{"compound": "Mn6ZnGaSn4", "space_group": "P6/mmm", "method": "PBEsol+DMFT", "max. long-lived d moment (PM state) [μB]": 2.619, "max. d-shell μ_inst [μB]": 3.009}
{"compound": "CuAu-I-type PtMn", "method": "PBEsol+DMFT", "max. long-lived d moment (PM state) [μB]": 3.939, "max. d-shell μ_inst [μB]": 4.042}
{"compound": "WMoS₃Se", "space_group": "P3m1", "system": "+1.2% strain applied along the [0001] axis", "method": "PBEsol+DMFT", "max. long-lived d moment (PM state) [μB]": 0.068, "max. d-shell μ_inst [μB]": 1.728}
{"compound": "PdSn", "space_group": "P63/mmc", "method": "PBEsol+DMFT", "max. long-lived d moment (PM state) [μB]": 0.027, "max. d-shell μ_inst [μB]": 0.710, "QP mass enhancement": 1.015}
{"compound": "half-Heusler VCoSn", "method": "PBEsol+DMFT", "max. long-lived d moment (PM state) [μB]": 0.092, "max. d-shell μ_inst [μB]": 1.946}
{"compound": "Ni₂CuAl", "space_group": "I4/mmm", "method": "PBEsol+DMFT", "max. long-lived d moment (PM state) [μB]": 0.032, "max. d-shell μ_inst [μB]": 0.957, "QP mass enhancement": 1.223}
{"compound": "L12 CrCo₃", "method": "PBEsol+DMFT", "max. long-lived d moment (PM state) [μB]": 0.806, "max. d-shell μ_inst [μB]": 2.246, "QP mass enhancement": 1.742}
{"compound": "Hf₄Mn", "space_group": "I4/m", "method": "PBEsol+DMFT", "max. long-lived d moment (PM state) [μB]": 0.147, "max. d-shell μ_inst [μB]": 1.781, "QP mass enhancement": 1.056}